AlPSe$_4$ [#112] / r2SCAN+rVV10 / basal-plane hole effective mass 1.1 m_e / m$_h$* (∥ c) 0.91 m_e
ScCr2VO6 [R3] / r2SCAN+U / basal-plane hole effective mass 9.3 m_e / m$_h$* (∥ c) 15 m_e
CsRbGa$_3$ [#139] / DFT-r2SCAN / basal-plane hole effective mass 0.41 m_e / m$_h$* (∥ c) 8.8 m_e
Rb2CuFe(CN)6 [I4/mmm] / DFT-r2SCAN / basal-plane hole effective mass 2.9 m_e / m$_h$* (∥ c) 4.1 m_e
KH$_2$Cl$_3$ [#15] / DFT-r2SCAN / a-axis hole effective mass 1.5 m_e / b-axis hole mass m$_h$,b 3.0 m_e / effective hole mass along the ab-plane normal 43 m_e
Ba$_3$SrSb$_2$O$_9$ [#164] / DFT-r2SCAN / basal-plane hole effective mass 2.3 m_e / m$_h$* (∥ c) 3.3 m_e
Rb$_3$Tl$_3$HgCl$_8$ [#166] / r2SCAN+rVV10 / basal-plane hole effective mass 4.8 m_e / m$_h$* (∥ c) 2.1 m_e
Rb3TaS4 [Pnma] / r2SCAN+rVV10 / b-axis hole mass m$_h$,b 2.7 m_e / a-axis hole effective mass 2.9 m_e / m$_h$* (∥ c) 7.8 m_e
GdTlPo$_2$ [#166] / r2SCAN+rVV10 / basal-plane hole effective mass 0.29 m_e / m$_h$* (∥ c) 0.16 m_e
TiSnO$_4$ [#8] / DFT-r2SCAN / b-axis hole mass m$_h$,b 1.6 m_e / effective hole mass along a direction tilted 17° from the c axis 1.6 m_e / m* of holes at 17° from the normal to (100) 2.1 m_e
stetindite (CeSiO$_4$) / DFT-r2SCAN / basal-plane hole effective mass 1.7 m_e / m$_h$* (∥ c) 4.3 m_e
Rb2Ni3Te4 [Fmmm] / r2SCAN+rVV10 / b-axis hole mass m$_h$,b 0.55 m_e / a-axis hole effective mass 0.57 m_e / m$_h$* (∥ c) 7.4 m_e
C$_7$H$_6$ClFN$_2$S [#2] / r2SCAN+rVV10 / effective hole mass along a direction 17 degrees from the crystallographic b axis 4.3 m_e / hole eff. mass (20° from [111]) 8.0 m_e / hole effective mass m$_h$* at 19° from [100] 21 m_e
Ba$_3$IrO$_6$ [#128] / DFT-r2SCAN / basal-plane hole effective mass 2.2 m_e / m$_h$* (∥ c) 19 m_e
CaTcF6 [P312] / DFT-r2SCAN / basal-plane hole effective mass 48 m_e
C$_{15}$H$_{14}$F$_2$O$_3$S [#2] / r2SCAN+rVV10 / a-axis hole effective mass 7.1 m_e